| Crystal | Space group | System | Method | Remark | ⁷³Ge Fermi contact hyperfine interaction [MHz] | ⁷³Ge dipolar hyperfine constant T (A∥ = a_iso + 2T) [MHz] |
|---|---|---|---|---|---|---|
| rutile GeO2 | P4_2/mnm, #136 | As incorporated on the Ge sublattice, charge 0, spin 1/2, about D2h symmetry, nucleus: Ge with 6 O at 1.88 to 1.91 Å, 3.45 Å from the atom with the most spin, mean of 4 alike | DD-PBE0 on HSE06 geometries | this charge is never the stable one; the isotropic part lacks core polarization | -14.1 | -0.27 |
| diamond-cubic Ge | - | Mn on a lattice site, at the measured lattice, charge -1, spin 2, about Cs symmetry, nucleus: Ge with 4 Ge at 2.43 to 2.46 Å, 4.02 Å from the atom with the most spin, mean of 2 alike | PBEsol on HSE06 geometries | the isotropic part lacks core polarization | -4.28 | -0.18 |